DFT results

V2Al5Ge5 (Cmcm, #63), (021) face, Ge-terminated, with Al and Al beneath
functional: DFT-r2SCAN
E_vac − E_F: 4.45 eV

YFeRh4Ga2 (P4/mmm, #123), (001) face, terminated by 2 Rh, with FeGa beneath
functional: DFT-r2SCAN
E_vac − E_F: 4.28 eV

Co8RhS8 (Fm-3m), (111) surface, ending in Rh over Co
functional: DFT-r2SCAN
E_vac − E_F: 3.96 eV

CuAl (P2_1/m, #11), (001) face, terminated by a half-occupied layer of Al, with Al and Cu beneath
functional: DFT-r2SCAN
E_vac − E_F: 4.45 eV

Sc5RuAl4 (P4/mmm, #123), (001) face, Al-terminated, with Sc, Al, Sc, Al, Sc and Al beneath
functional: DFT-r2SCAN
E_vac − E_F: 3.77 eV

TbCo3B2 (P6/mmm), (0001) surface, ending in 3 Co over TbB2
functional: DFT-r2SCAN
E_vac − E_F: 4.59 eV

MoPt2-type VNi2, (110) face, VNi2-terminated, with VNi2 beneath
functional: DFT-r2SCAN
E_vac − E_F: 4.95 eV

Sr2Ir3CuGa4 (P-4m2, #115), (001) face, Ga-terminated, with IrCu beneath
functional: DFT-r2SCAN
E_vac − E_F: 4.50 eV

NiSi3P3 (P2_1, #4), (001) face, P-terminated, with SiP beneath
functional: DFT-r2SCAN
E_vac − E_F: 5.02 eV

niobium monophosphide (P-6m2, #187), (0001) face, P-terminated, with Nb beneath
functional: DFT-r2SCAN
E_vac − E_F: 5.22 eV

ErAu (Pm-3m, #221), (111) face, terminated by a half-occupied layer of Au, with Er beneath
functional: DFT-r2SCAN
E_vac − E_F: 3.11 eV

ZnCr2Te4 (Fd-3m, #227), (110) face, ZnCrTe2-terminated, with Te beneath
functional: r2SCAN+rVV10
E_vac − E_F: 4.91 eV

Heusler Ni2ZrGa, (111) face, terminated by a half-occupied layer of Ni, with Ga beneath
functional: DFT-r2SCAN
E_vac − E_F: 4.49 eV

PtCuIn4 (P4/mmm, #123), (001) face, terminated by a half-occupied layer of Cu, with 2 In beneath
functional: DFT-r2SCAN
E_vac − E_F: 4.17 eV

MgSi23 (Pm-3n), (100) surface, ending in 6 Si (out of MgSi6) over 2 Si
functional: DFT-r2SCAN
E_vac − E_F: 4.89 eV

Y3Pd3InAl2 (Amm2, #38), (011) face, terminated by a half-occupied layer of In, with Pd beneath
functional: DFT-r2SCAN
E_vac − E_F: 3.87 eV